Calculated properties

Compound; Space group; System; Theory; Remark; ΔE_sub [eV]
LiH₂OCl; Pmma; Se dopant on a Cl site (SeCl), substituted fraction x = 1/8; r2SCAN+rVV10; -; 3.4
Sn₄NbTi; I4/mcm; Hf dopant on a Nb site (HfNb), substituted fraction x = 1/4; MACE-MPA-0 (machine-learned potential); -; 0.0
InCd₂AgSe₄; I4̄2m; Hg dopant on an Ag site (HgAg), substituted fraction x = 1/4; DFT-LDA; doubtful: it includes the strain energy of another functional's geometry; 0.5
4Hb-tantalum disulfide; P6₃/mmc; Te dopant on a S site (TeS) (site 1 of 2), substituted fraction x = 1/24; r2SCAN+D3(BJ); -; 1.5
Ti₃B₄; C2/m; Au dopant on a Ti site (AuTi) (7-fold site), substituted fraction x = 1/15; SG4; doubtful: it includes the strain energy of another functional's geometry; 2.7
Os₄YLa; F4̄3m; Lu dopant on an Y site (LuY), substituted fraction x = 1/4; TM; doubtful: it includes the strain energy of another functional's geometry; 0.0
AlN; R3m; P substituting for N (site 2 of 5), 1 in 35; HSE06 hybrid DFT; -; 4.1
TaLi₇O₆; R3; Sn dopant on a Li site (SnLi) (site 1 of 3), substituted fraction x = 1/14; HSE06 hybrid DFT; doubtful: it includes the strain energy of another functional's geometry; 6.2